DFT results

When an O atom (bonded to 1 H at 0.97 Å, 1 Al at 1.88 Å and 1 Zn at 1.92 Å; bonded to the added H; 0.3 Å into the amorphous Al2O3 from the interface) at an O vacancy with added 2 H (charge +4; 0.3 Å into the amorphous InGaZn4O7 from the interface) in a stack of amorphous InGaZn₄O₇ capped with amorphous Al₂O₃ is calculated with HSE06 ΔSCF (remark: atoms' shifts narrowly missed their lab check; one small model of the interface; includes a wider rearrangement of the stack; an unsure alignment; atoms move off their sites; the passivant doesn't stay bonded at the defect), the ΔE_B(O 1s) referenced to the average line position inside the a-Al₂O₃ layer without the defect is 2.55 eV.

When the Y_Zr-F_O complex in zircon-type ZrSiO₄ (charge 0, atom: O with 1 Si at 1.61 Å, 1 Zr at 2.20 Å and 1 Y at 2.22 Å, 2.2 Å from the defect) is calculated with HSE06 ΔSCF on r2SCAN geometries (remark: such values missed their lab check), the O 1s core-level shift relative to the perfect crystal is -0.35 eV.

When an O atom (neighbours Zn at 1.90 Å (which has 4 O), In at 2.18 Å (5 O), In at 2.22 Å (6 O), In at 2.40 Å (6 O)) in amorphous In-Zn mixed oxide with a molar In-to-Zn ratio of 2:1 (defect-free quenched configuration #7) is calculated with LAK ΔSCF on r2SCAN geometries (remark: not checked against measurements; a learned potential made the glass), the ΔE_B(O 1s) with respect to the pristine-film O average is 0.45 eV.

We ran r2SCAN ΔSCF on the As_Ge-Al_Ge complex in argutite (GeO₂) (charge 0, atom: O with 1 As at 1.80 Å, 1 Al at 1.91 Å and 1 Ge at 1.93 Å, 1.8 Å from the defect) (remark: such values missed their lab check) and found that its O 1s core-level shift relative to the perfect crystal is 0.12 eV, its initial-state contribution to the O 1s core-level shift relative to the perfect crystal is 0.03 eV and its ΔE_B(O 1s) due to final-state effects (vs. the pristine host) is 0.09 eV.

When an O atom (bonded to 1 H at 0.97 Å, 2 Zn at 1.97 to 2.00 Å and 1 In at 2.44 Å; bonded to the added H; 1.1 Å into the amorphous InGaZnO4 from the interface) at an O vacancy with added H (charge +3; 0.3 Å into the amorphous InGaZnO4 from the interface) in a stack of a-SiO₂/a-InGaZnO₄ stack (model 2) is calculated with PBEsol ΔSCF on HSE06 geometries (remark: atoms' shifts narrowly missed their lab check; one small model of the interface; includes a wider rearrangement of the stack; atoms move off their sites; the passivant doesn't stay bonded at the defect), the ΔE_B(O 1s) referenced to the average line position inside the a-InGaZnO₄ layer without the defect is 2.71 eV, the initial-state contribution to the O 1s core-level shift relative to the mean line position inside defect-free amorphous InGaZnO₄ is 1.88 eV and the screening contribution to the O 1s binding-energy shift with respect to the average inside the a-InGaZnO₄ without the defect is 0.83 eV.

We ran r2SCAN ΔSCF on HSE06 geometries on an O atom (bonded to 2 Si at 1.61 to 1.64 Å with an angle of 141°; 4.1 Å from the defect's centre; 0.8 Å into the amorphous SiO2 from the Si0.75Ge0.25/SiO2 interface at the channel's lower face) at a Si dangling bond (backed by two Ge and one Si) with added Cl (charge 0; 0.1 Å into the Si0.75Ge0.25 from the Si0.75Ge0.25/SiO2 interface at the channel's lower face) in a stack of HfO2/SiO2 on Si0.75Ge0.25(001) strained to Si (remark: atoms' shifts narrowly missed their lab check; one small model of the interface; the alloy is an ordered stand-in) and found that its O 1s CLS vs. the same atom with the defect absent is 0.09 eV.

When an O atom (bonded to 1 H at 0.97 Å, 1 Zn at 2.15 Å and 2 In at 2.30 to 2.40 Å; bonded to the added H; 6.9 Å into the amorphous InGaZnO4 from the other interface) at an O vacancy with added 2 H (charge +2; 6.8 Å into the amorphous InGaZnO4 from the interface) in a stack of amorphous InGaZnO₄ capped with amorphous Al₂O₃ is calculated with r2SCAN ΔSCF on HSE06 geometries (remark: atoms' shifts narrowly missed their lab check; one small model of the interface; includes a wider rearrangement of the stack; atoms move off their sites), the O 1s CLS vs. the same atom with the defect absent is 2.28 eV.

We ran HSE06 ΔSCF on an O atom (bonded to 2 Al at 1.83 to 1.89 Å and 1 Ga at 1.91 Å; 2.5 Å from the defect's centre; 1.0 Å into the amorphous Al2O3 from the interface at the Ga face (0001) of Al0.25Ga0.75N) at an O vacancy (charge 0; 3.0 Å into the amorphous Al2O3 from the interface at the Ga face (0001) of Al0.25Ga0.75N) in a stack of Al2O3 on Al0.25Ga0.75N(0001) (remark: atoms' shifts narrowly missed their lab check; one small model of the interface; the glass has partly ordered) and found that its ΔE_B(O 1s) referenced to the average line position inside the a-Al₂O₃ layer without the defect is -0.91 eV.

We ran HSE06 ΔSCF on r2SCAN geometries on an O atom (of a hydroxyl; neighbours Zn at 1.98 Å (which has 4 O), In at 2.10 Å (5 O); H at 0.973 Å; 0.97 Å from the defect) at interstitial H (charge +1; as a hydroxyl; nearest metals Zn at 2.4 Å, In at 2.6 Å, In at 2.7 Å, In at 2.8 Å and In at 3.4 Å) in amorphous mixed oxide of indium, gallium and zinc in the atomic proportions 3:1:1 (remark: a learned potential made the glass; without the cell's charged background, about 0.2 eV higher per unit of positive charge) and found that its ΔE_B(O 1s) with respect to the pristine-film O average is 1.58 eV.

When an O atom (bonded to 3 Ga at 1.89 to 1.93 Å; 2.5 Å from the defect's centre; 6.1 Å into the β-Ga2O3 from the other interface) at an O vacancy (charge +2; 6.0 Å into the β-Ga2O3 from the interface) in a stack of a-Al₂O₃ on (2̄01)-oriented β-Ga₂O₃ is calculated with r2SCAN ΔSCF on HSE06 geometries (remark: atoms' shifts narrowly missed their lab check; one small model of the interface; the glass has partly ordered), the O 1s CLS vs. the same atom with the defect absent is 0.94 eV.

When an O atom (bonded to 4 Al at 1.84 to 2.18 Å; 2.9 Å from the defect's centre; 5.0 Å into the amorphous Al2O3 from the electrode's outer plane) at an O vacancy (2.1 Å into the amorphous Al2O3 from the electrode's outer plane) in a stack of amorphous Al₂O₃ sandwiched between TiN(001) electrodes with 5.2 additional O atoms/nm² is calculated with PBEsol ΔSCF on r2SCAN geometries (remark: atoms' shifts narrowly missed their lab check; one small model of the interface; the stack has a lower, rebuilt form), the O 1s CLS vs. the same atom with the defect absent is 1.02 eV, the initial-state contribution to the O 1s core-level shift relative to the same atom without the defect is 1.30 eV and the core-hole screening contribution to the O 1s shift with respect to the same atom in the absence of the defect is -0.28 eV.

We ran HSE06 ΔSCF on r2SCAN geometries on Si on La's site next to a vacancy of O in hexagonal La2O3 (P-3m1) (charge +1, on the O site with 4 La at 2.37 to 2.45 Å, atom: O with 1 Si at 1.71 Å and 3 La at 2.57 to 2.68 Å, 1.7 Å from the defect) (remark: such values missed their lab check) and found that its O 1s XPS chemical shift vs. the equivalent site in the defect-free crystal is 0.73 eV and its O 1s core-level shift with respect to the site-averaged pristine bulk value is 0.86 eV.

When an O atom (bonded to 3 Ti at 2.20 to 2.27 Å and 2 Zr at 2.30 to 2.37 Å; 3.0 Å from the defect's centre; 1.4 Å outside the electrode's outer plane that the polarization points away from) at N on O's site (1.3 Å outside the electrode's outer plane that the polarization points away from) in a stack of orthorhombic Hf₀.₅Zr₀.₅O₂ sandwiched between two TiN(111) electrodes with 5.6 extra O/nm² is calculated with LAK ΔSCF on r2SCAN geometries (remark: atoms' shifts narrowly missed their lab check; one small model of the interface; the oxide has a head-to-head domain wall), the O 1s CLS vs. the same atom with the defect absent is -0.08 eV.

When the Va_O-Y_Hf complex in monoclinic HfO₂ (charge -1, on the O site with 3 Hf at 2.04 to 2.14 Å, atom: O with 2 Hf at 1.99 to 2.09 Å and 1 Y at 2.16 Å, 2.2 Å from the defect) is calculated with PBEsol ΔSCF on r2SCAN geometries (remark: such values missed their lab check), the O 1s XPS chemical shift vs. the equivalent site in the defect-free crystal is -0.57 eV and the O 1s core-level shift with respect to the site-averaged pristine bulk value is -0.81 eV.

When an O atom (bonded to 2 Hf at 1.91 to 1.97 Å with an angle of 122°; 2.3 Å from the defect's centre; 1.2 Å into the amorphous HfO2 from the interface) at an O vacancy (charge +2; 3.2 Å into the amorphous HfO2 from the interface) in a stack of single-layer WS₂ with an amorphous HfO₂ overlayer is calculated with r2SCAN ΔSCF on HSE06+D3(BJ) geometries (remark: atoms' shifts narrowly missed their lab check; one small model of the interface), the ΔE_B(O 1s) referenced to the average line position inside the a-HfO₂ layer without the defect is -0.01 eV.

When an O atom (bonded to H and C, and to Ru of the surface) of intact adsorbed phenol on clean (110)-oriented RuAl surface (adsorbate coverage of 1.00 per nm²) is calculated with r2SCAN ΔSCF on r2SCAN+rVV10 geometries (remark: not checked against measurements), the core-level O 1s binding-energy shift (relative to O bonded to H and C in gaseous phenol, after adding the adsorbate-free surface's work function) is -1.11 eV, the initial-state part of the O 1s shift (relative to O bonded to H and C in gaseous phenol, after adding the adsorbate-free surface's work function) is 1.93 eV and the final-state (screening) part of the O 1s shift (relative to O bonded to H and C in gaseous phenol, after adding the adsorbate-free surface's work function) is -3.04 eV.